Computed values

According to r²SCAN, Ca1 Na2 Nb2 O8 Ta2 (Amm2) (carriers: electrons, per-atom: 0.05) has a r2SCAN-based critical temperature for superconductivity in anisotropic theory under n-type doping of 0.05 electrons per atom of 11.8 K, a r2SCAN λep at 0.05 e⁻/atom doping of 1.01 and an Allen-Dynes logarithmic average frequency ωln for n-type doping of 0.05 carriers per atom, calculated with r2SCAN of 14.2 meV.

According to r2SCAN+U, Mn2 O6 Pd1 (P-31m) has a largest atom-resolved magnetic moment of 2.51 Bohr magnetons, a μ0M of 0.00 T and an energy change from FM to the most stable non-FM ordering of -27 meV per magnetic atom.

According to r²SCAN, Au1 Cs5 O1 Rb4 (Cmcm) has an E_f of -0.34 eV atom⁻¹.

At the GGA-PBEsol level, C2 Ni1 Sc1 (Amm2) shows a calculated density of 5.13 g/cm^3 and a total density of states (TDOS) at EF of 0.39 per eV per atom.

According to r2SCAN+U, O8 Ti3 W1 (P2/m) has an energy change from FM to the most stable non-FM ordering of -130 meV per magnetic atom.

At the r²SCAN level, the (112) surface of Fe2CoRh (Pmma) shows a work function Φ of 4.83 eV.

According to r2SCAN+rVV10, Cu3 Ge1 S4(2 1 3) surface (I-42m) has a γ_surf of 0.78 J/m².

At the HSE06+D3 level, Ga2As2H2ICl (Pm) shows a net magnetization of 0.00 μB per atom.